{"compound": "4H-SiC", "space_group": "P63mc", "system": "Ir on Si's site, 4H polytype, charge 0, spin 1/2, on the hexagonal site of Si, about Cs symmetry, nucleus: C with 4 Si at 1.87 to 1.88 Å, 4.79 Å from the atom with the most spin", "method": "HSE06", "A(¹³C) principal value (smallest in magnitude) [MHz]": 9.56, "¹³C hyperfine tensor eigenvalue with the second-largest absolute value [MHz]": 9.63, "¹³C hyperfine principal value Azz (largest in magnitude) [MHz]": 13.3, "core contribution to A_iso(¹³C) [MHz]": -0.98}